{"formula": "trigonal La2YLuO6", "sg": "P3m1, no. 156", "case": "(11-20) surface, 3.8 Å thick film", "xc": "DFT (PBEsol)", "surface energy [J/m²]": 1.02}
{"formula": "C-type lutetium disilicate", "case": "(110) surface, 15.8 Å thick film", "xc": "DFT (r2SCAN)", "remark": "doubtful: it includes the strain energy of another functional's geometry", "surface energy [J/m²]": 1.19}
{"formula": "orthorhombic WMoSi4", "sg": "Cmmm, no. 65", "case": "(010) surface, 3.9 Å thick film", "xc": "PET-MAD-S 1.6 (machine-learned potential)", "surface energy [J/m²]": 2.07}
{"formula": "MgO", "sg": "Fm-3m", "case": "(001) surface, 8.5 Å film", "xc": "SCAN", "surface energy [J/m²]": 1.12, "observed": "surface energy = 1.2 J/m² (rock-salt, (001) face)"}
{"formula": "monoclinic FeCoNi", "sg": "P2/m, no. 10", "case": "(001) surface, 18.4 Å thick film", "xc": "EAM (force field)", "surface energy [J/m²]": 1.58}
{"formula": "rocksalt scandium(III) nitride", "sg": "Fm-3m, no. 225", "case": "(110) surface, 16.0 Å thick film", "xc": "DFT (r2SCAN)", "remark": "doubtful: it includes the strain energy of another functional's geometry", "surface energy [J/m²]": 2.96}
{"formula": "In3GaTe4", "sg": "I-42m", "case": "(100) surface, 4.1 Å film", "xc": "PET-OMat-S (machine-learned potential)", "surface energy [J/m²]": 0.15}
{"formula": "monoclinic In2Ga2As3Sb", "sg": "Cm, no. 8", "case": "(010) surface, 4.2 Å thick film", "xc": "DFT (PBEsol)", "surface energy [J/m²]": 0.44}
{"formula": "WMo2CrN4", "sg": "P-3m1", "case": "(11-20) surface, 7.0 Å film", "xc": "DFT (PBE)", "remark": "doubtful: it includes the strain energy of another functional's geometry", "surface energy [J/m²]": 2.27}
{"formula": "cubic zinc monoselenide", "case": "(110) surface, 12.2 Å thick film", "xc": "DFT (r2SCAN)", "remark": "doubtful: it includes the strain energy of another functional's geometry", "surface energy [J/m²]": 0.42, "observed": "surface energy = 0.6 J/m² ((110) face, fracture energy, fracture experiments)"}
{"formula": "HfPdSi", "sg": "Pnma", "case": "(010) surface, 7.7 Å film", "xc": "CHGNet 0.3.0 (machine-learned potential)", "surface energy [J/m²]": 1.25}
{"formula": "orthorhombic NiGe", "sg": "Pnma", "case": "(001) surface, 11.5 Å film", "xc": "DFT (r2SCAN)", "surface energy [J/m²]": 1.55}
{"formula": "hexagonal HfAl", "sg": "P-6m2, no. 187", "case": "(11-20) surface, 10.7 Å thick film", "xc": "PET-OMat-S (machine-learned potential)", "surface energy [J/m²]": 1.37}
{"formula": "monoclinic CaV2O6 (calcium metavanadate)", "sg": "C2/m, no. 12", "case": "(110) surface, 13.7 Å thick film", "xc": "CHGNet 0.3.0 (machine-learned potential)", "surface energy [J/m²]": 0.31}
{"formula": "monoclinic Co4Pd3", "sg": "C2/m, no. 12", "case": "(100) surface, 10.4 Å thick film", "xc": "PET-OMat-S (machine-learned potential)", "surface energy [J/m²]": 1.91}
{"formula": "orthorhombic Ta2AsP", "sg": "Imm2, no. 44", "case": "(100) surface, 10.1 Å thick film", "xc": "PET-OMat-S (machine-learned potential)", "surface energy [J/m²]": 2.31}
{"formula": "trigonal TiZr2N3", "sg": "P-3m1, no. 164", "case": "(10-10) surface, 5.5 Å thick film", "xc": "MACE-MPA-0 (machine-learned potential)", "surface energy [J/m²]": 2.45}
{"formula": "zinc-blende AlAs", "sg": "F-43m", "case": "(110) surface, 16.2 Å film", "xc": "PBEsol+D3", "surface energy [J/m²]": 1.01}
{"formula": "monoclinic ZrNF (zirconium nitride fluoride)", "sg": "P2_1/c, no. 14", "case": "(001) surface, 7.9 Å thick film", "xc": "PET-OMAD-S (machine-learned potential)", "surface energy [J/m²]": 2.15}
{"formula": "rhombohedral GaAlN2", "sg": "R3m, no. 160", "case": "(11-20) surface, 7.8 Å thick film", "xc": "DFT (LDA)", "remark": "doubtful: it includes the strain energy of another functional's geometry", "surface energy [J/m²]": 2.34}
{"formula": "monoclinic NaLi2Sc3N3Cl3", "sg": "Cm, no. 8", "case": "(010) surface, 15.0 Å thick film", "xc": "DFT (r2SCAN)", "surface energy [J/m²]": 1.06}
{"formula": "monoclinic TaNbO5", "sg": "Cm, no. 8", "case": "(010) surface, 5.8 Å thick film", "xc": "DFT (PBEsol)", "surface energy [J/m²]": 0.72}
{"formula": "InGa4P3As2", "sg": "Cm", "case": "(010) surface, 7.9 Å film", "xc": "DFT (r2SCAN)", "remark": "doubtful: it includes the strain energy of another functional's geometry", "surface energy [J/m²]": 0.74}
{"formula": "monoclinic Co2Al5", "sg": "C2/m, no. 12", "case": "(100) surface, 4.2 Å thick film", "xc": "MACE-MPA-0 (machine-learned potential)", "surface energy [J/m²]": 1.57}
{"formula": "orthorhombic TiPdSi2", "sg": "Pmn2_1, no. 31", "case": "(100) surface, 9.8 Å thick film", "xc": "DFT (PBEsol)", "surface energy [J/m²]": 1.31}
{"formula": "trigonal Pt2Al3", "sg": "P-3m1, no. 164", "case": "(10-10) surface, 14.6 Å thick film", "xc": "PW91", "remark": "doubtful: it includes the strain energy of another functional's geometry", "surface energy [J/m²]": 1.79}
{"formula": "zincblende cadmium(II) telluride", "case": "(110) surface, 7.0 Å thick film", "xc": "PET-OMAD-S+D3(BJ) (machine-learned potential)", "surface energy [J/m²]": 0.49}
{"formula": "hexagonal Ni2AsBi", "sg": "P-6m2, no. 187", "case": "(11-20) surface, 7.6 Å thick film", "xc": "DFT (PBEsol)", "surface energy [J/m²]": 0.93}
{"formula": "auricupride (AuCu3)", "case": "(111) surface, 10.9 Å thick film", "xc": "EAM (force field)", "surface energy [J/m²]": 1.32}
{"formula": "trigonal AlCu2InO4", "sg": "P-3m1, no. 164", "case": "(11-20) surface, 4.7 Å thick film", "xc": "DFT (PBE)", "surface energy [J/m²]": 0.85}
{"formula": "orthorhombic TiNbO4", "sg": "Pnc2, no. 30", "case": "(010) surface, 9.3 Å thick film", "xc": "DFT (PBE)", "remark": "doubtful: it includes the strain energy of another functional's geometry", "surface energy [J/m²]": 1.22}
{"formula": "corundum-type In2O3", "sg": "R-3c", "case": "(0001) surface, 7.4 Å film", "xc": "SevenNet-0+D3(BJ) (machine-learned potential)", "surface energy [J/m²]": 1.23}